With Boltzmann equation in r²SCAN+U+rVV10, we obtain for Ca5MnCl12 (space group C2/m) (remark: without scattering by spins) a minimum over directions of the lattice thermal conductivity κ<sub>l</sub> at 300 K from Boltzmann transport using r2SCAN with a Hubbard U correction of 0.61 W/(m K), a r2SCAN+U Boltzmann-transport phonon thermal conductivity anisotropy factor (highest/lowest direction) at T = 300 K of 5.77 and a r2SCAN+U+rVV10 mean lattice thermal conductivity κ<sub>l</sub> at 300 K of 2.5 W/(m K). Calculations on rhombohedral Mg4 Ni1 O5 (space group R-3m) (temperature: 300) with Boltzmann equation in r²SCAN+U (remark: without scattering by spins) yield a minimum over directions of the lattice thermal conductivity κ<sub>l</sub> at 300 K from Boltzmann transport using r2SCAN with a Hubbard U correction of 13.05 W/(m K) and a r2SCAN+U Boltzmann-transport phonon thermal conductivity anisotropy factor (highest/lowest direction) at T = 300 K of 1.91.